1. Zn2Cr3AlSe8 [R-3m]: r2SCAN+rVV10 maximum spin magnetic moment on a single atom 3.030 μ_B